DFT results

DFT-PBEsol gives Rb$_2$HOCl (P2$_1$/m) (remark: doubtful) a directionally averaged hole effective mass (harmonic mean) of 7.720 m0.
DFT (r2SCAN) predicts that a Fe-for-Rh substitution (Fe$_{Rh}$) (14-fold site) in Sc$_3$RhPt$_3$ (R-3) (1 out of 4) has a substitution energy E$_{sub}$ of 1.1 eV.
SOGGA predicts that Be substituting for Si in B20 CoSi (P213) (6.25% Be) (remark: doubtful: the moment doesn't fit the electron count, so bands are partly filled on this k-mesh) has a net spin magnetisation per cell of 1.402 μ_B and a maximum local spin moment of 0.144 μ_B.
hybrid DFT (HSE06) predicts that a Sc-for-Ti substitution (Sc$_{Ti}$) in TiGaF$_5$ (C2/c) (1 out of 4) (remark: doubtful: it includes the strain energy of another functional's geometry) has a substitution energy E$_{sub}$ of -1.4 eV.
DFT (r2SCAN) predicts that a neutral Si monovacancy (V$_{Si}$) (5-fold site) in La$_2$Ir$_4$CuSi$_3$ (P-4m2) (30-atom supercell) has a density of electronic states g(E) within roughly 0.4 eV on either side of the Fermi level of 0.447 states/eV per atom.
DFT (r2SCAN) predicts that a Fe$_5$Pt$_3$Pd$_2$(1 1 0) slab (P4/mmm) (7.6-Å-thick slab) has a vacuum work function of 4.7 eV.
hybrid DFT (HSE06) gives a MgTl$_2$SiTe$_4$(1 0 0) slab (I-42m) (12.5-Å-thick slab) a γ$_{surf}$ of 0.1 J m-2.
DFT (r2SCAN) gives a Ta$_5$WC$_6$(1 0 0) slab (C2/m) (14.1-Å-thick slab) a theoretical bandgap of 0.0 eV.
PET-OMat-S+D3(BJ) (machine-learned potential) predicts that a neutral Li interstitial defect (Li$_{i}$) in HgNO$_3$I (Pnma) (48-atom host supercell, chemical potentials taken from the elemental phases) has a ΔE$_f$ of -2.7 eV.
hybrid DFT (HSE06) gives a MgBeZn$_2$Te$_4$(11-20) slab (P3m1) (10.6-Å-thick slab) a theoretical bandgap of 3.0 eV.
hybrid DFT (HSE06) gives a RhNiCu$_2$(11-20) slab (R-3m) (3.9-Å-thick slab) a vacuum work function of 4.1 eV.
DFT (r2SCAN) predicts that a HfWSi(1 0 0) slab (Pnma) (3.4-Å-thick slab) has a γ$_{surf}$ of 3.1 J m-2.